crystal & space group & case & theory & result \\
\hline
SrPdPt2O6 & Cmmm, No. 65 & - & LAK & V/N 12.8 Å³/atom \\
W2MoGe6 & C222 & - & vdW-DF2 & V/N 17.0 Å³/atom \\
1T-TiTe2 & P-3m1 & -1% uniaxial strain along [11-20] & PBEsol+DMFT & largest paramagnetic-state d-shell local moment at long times 0.111 Bohr magnetons; largest instantaneous d-electron local moment 1.548 Bohr magnetons; QP mass enhancement 1.150 \\
Hf4NbN4 & I4/m, No. 87 & - & DFT-PBEsol & near-Fermi-level density of states (DOS, window half-width ≈ 0.2 eV) 0.327 states/eV per atom; G_Hill 150.8 GPa; aggregate Young's modulus Y (VRH) 378.0 GPa; elastic constant C11 489.5 GPa; elastic constant C12 177.8 GPa; elastic constant C13 111.6 GPa \\